Computed values

compound; symmetry; method; result
erbium nickel arsenide ErNi4As2; #136; r2SCAN; "Er 5d electron count per atom (filled states) 2.4; Ni 3d electron count per atom (filled states) 8.9; occupied Ni 3d band center relative to the Fermi level -2.00 eV; As 4s electron count per atom (filled states) 1.5; occupied As 4s band center relative to the Fermi level -12.58 eV; As 4p electron count per atom (filled states) 3.8"
CrF3·2H2O; #14; r²SCAN+U+rVV10; "F 2p electron count per atom (filled states) 5.6; occupied F 2p band center relative to the valence band maximum -3.54 eV"
La4BiSb2Te; P2/m; r²SCAN+rVV10; "La 5d electron count per atom (filled states) 2.0; La 4f electron count per atom (filled states) 0.2; occupied La 4f band center relative to the Fermi level -1.90 eV; Bi 6s electron count per atom (filled states) 1.6; occupied Bi 6s band center relative to the Fermi level -10.72 eV; Bi 6p electron count per atom (filled states) 3.7"
vanadium iron aluminum boride VFe2AlB4; #47; r2SCAN; "V 3d electron count per atom (filled states) 3.9; occupied V 3d band center relative to the Fermi level -3.40 eV; Fe 3d electron count per atom (filled states) 6.9; occupied Fe 3d band center relative to the Fermi level -2.70 eV; Al 3p electron count per atom (filled states) 2.2; occupied Al 3p band center relative to the Fermi level -4.83 eV"
ThS; Fm-3m; r2SCAN; "Th 6d electron count per atom (filled states) 2.7; Th 5f electron count per atom (filled states) 0.7; occupied Th 5f band center relative to the Fermi level -2.05 eV; S 3p electron count per atom (filled states) 4.2; occupied S 3p band center relative to the Fermi level -5.41 eV"
Zr2Pd2Ga3; C2/m; r2SCAN; "Zr 4d electron count per atom (filled states) 2.9; occupied Zr 4d band center relative to the Fermi level -2.12 eV; Pd 4d electron count per atom (filled states) 9.2; occupied Pd 4d band center relative to the Fermi level -3.99 eV; Ga 4s electron count per atom (filled states) 1.0; occupied Ga 4s band center relative to the Fermi level -7.24 eV"
barium tungsten nitride Ba3WN4; #31; r2SCAN; "Ba 5p electron count per atom (filled states) 5.9; occupied Ba 5p band center relative to the valence band maximum -12.32 eV; W 5d electron count per atom (filled states) 3.8; occupied W 5d band center relative to the valence band maximum -3.24 eV; N 2p electron count per atom (filled states) 4.4; occupied N 2p band center relative to the valence band maximum -1.93 eV"
Na3UI2Br6; C2/m; r²SCAN+U; "U 6d electron count per atom (filled states) 2.5; U 5f electron count per atom (filled states) 2.7; occupied U 5f band center relative to the valence band maximum -1.84 eV; I 5p electron count per atom (filled states) 5.7; occupied I 5p band center relative to the valence band maximum -0.32 eV; Br 4p electron count per atom (filled states) 5.2"
cesium yttrium thorium telluride Cs3Y3ThTe8; #166; r²SCAN+rVV10; "Cs 5p electron count per atom (filled states) 6.0; occupied Cs 5p band center relative to the valence band maximum -8.55 eV; Y 4d electron count per atom (filled states) 1.8; Th 6d electron count per atom (filled states) 2.4; Th 5f electron count per atom (filled states) 0.6; occupied Th 5f band center relative to the valence band maximum -0.89 eV"
C16H36Ag2N8O8; P-1; r²SCAN+rVV10; "N 2p electron count per atom (filled states) 3.2; occupied N 2p band center relative to the valence band maximum -4.20 eV; H 1s electron count per atom (filled states) 0.6; occupied H 1s band center relative to the valence band maximum -5.87 eV"
monoclinic sodium hexafluoroscandate; -; r2SCAN; "Sc 3d electron count per atom (filled states) 1.0; occupied Sc 3d band center relative to the valence band maximum -1.60 eV; F 2p electron count per atom (filled states) 5.7; occupied F 2p band center relative to the valence band maximum -0.86 eV"
Rb2FeIF6; #139; r²SCAN+U; "Rb 4p electron count per atom (filled states) 6.0; occupied Rb 4p band center relative to the valence band maximum -9.81 eV; Fe 3d electron count per atom (filled states) 5.5; occupied Fe 3d band center relative to the valence band maximum -6.17 eV; I 5p electron count per atom (filled states) 4.3; occupied I 5p band center relative to the valence band maximum -1.13 eV"
lanthanum gold oxide La3AuO; #62; r²SCAN+rVV10; "La 5d electron count per atom (filled states) 2.1; occupied La 5d band center relative to the Fermi level -1.96 eV; La 4f electron count per atom (filled states) 0.2; occupied La 4f band center relative to the Fermi level -2.49 eV; Au 5d electron count per atom (filled states) 9.4; occupied Au 5d band center relative to the Fermi level -5.10 eV"
francium gold chloride Fr2AuCl5; #107; r²SCAN+rVV10; "Au 5d electron count per atom (filled states) 9.0; occupied Au 5d band center relative to the valence band maximum -4.32 eV; Cl 3p electron count per atom (filled states) 5.5; occupied Cl 3p band center relative to the valence band maximum -2.16 eV"
BaHfSi3O9; P-6c2; r2SCAN; "O 2p electron count per atom (filled states) 5.2; occupied O 2p band center relative to the valence band maximum -2.50 eV"
Ba6RhAs2Cl3; #12; r²SCAN+rVV10; "Ba 5p electron count per atom (filled states) 6.0; occupied Ba 5p band center relative to the valence band maximum -12.86 eV; Rh 4d electron count per atom (filled states) 9.1; occupied Rh 4d band center relative to the valence band maximum -0.61 eV; As 4s electron count per atom (filled states) 1.8; occupied As 4s band center relative to the valence band maximum -8.31 eV"